Formula, System, Method, ECN(Sr), Mean bond length around Sr [Å], ECN(Hf), Mean bond length around Hf [Å], ECN(Zr), Mean bond length around Zr [Å]
Sr-doped monoclinic Hf₀.₅Zr₀.₅O₂ (P21/c) with Sr on 9.38% of cation sites and charge-compensating vacancies on 4.69% of O sites, "stress-free, one quasi-random Zr15Hf14Sr3O61 cell", r2SCAN+rVV10, 6.3, 2.442, 6.4, 2.113, 6.4, 2.135